Simulation summary

crystal; symmetry; system; functional; remark; result; measured
AlPN2; -; point defect Ge_{Al} in a sheet, Ge doping level: 12.5%; PBE+D3(BJ); doubtful; "net spin moment of the cell 0.097 μB; largest spin moment on one atom 0.016 μB"; -
monoclinic GaSe; C2/m; 2D slab, 2-layer stack; LDA; -; ionization potential 5.24 eV; GaSe (phase not stated): ionisation energy 5.4 eV
trigonal Sn2SiGe3; P3m1; point defect In_{Sn} (next to 4 Sn), 1 out of 12; HSE03; -; computed gap between filled and empty levels 0.000 eV; -
YSc4GaN6; C2; -; GGA-PBE; -; formation energy -1.47 eV per atom; -
rhombohedral CuCrS2; R3m; neutral point defect Cr_{Cu}, 28 atoms per supercell; GGA-PBEsol; -; "net spin moment of the cell 23.99 μB; largest spin moment on one atom 3.043 μB"; -
orthorhombic NaLiO8Cl2; Amm2; -; GGA-PBE; doubtful: the cell and its end members may not have kept one structure; energy of mixing from NaO4Cl and LiO4Cl in the Cmcm structure 14.43 meV/atom; -
cubic ZnO; F-43m; -; GGA-PBEsol; -; bulk modulus 145 GPa; ZnO (zincite, P63mc): bulk modulus 141.1 GPa (adiabatic)
rhombohedral SnHfO3; R-3; 2D slab, layer number N = 1; rev-vdW-DF2; -; ionization potential 5.67 eV; -